Calculated properties

1. amorphous SiO2 with 4.1 OH per nm², reaction O-[C4H12NSi]* + HfI4 → O-HfI3* + [C4H12NSi]I at a full inhibitor layer of bis(dimethylamino)dimethylsilane (bound by SiMe2(NMe2)2 + H* → SiC4H12N* + C2H7N; 2.1 per nm²), 1.45 nm² cell, gas at 10 Pa: transition-state theory on optB88-vdW//r²SCAN+rVV10 (remark: not checked against measurements; one patch of a glass that a learned potential made; the slab has a lower form; with estimated vibrations) log10 of the net rate per site in s⁻¹, ignoring competing reactions (150 °C) -13.8, log10 of the net rate per site in s⁻¹, ignoring competing reactions (250 °C) -11.5, log10 of the net rate per site in s⁻¹, ignoring competing reactions (350 °C) -9.9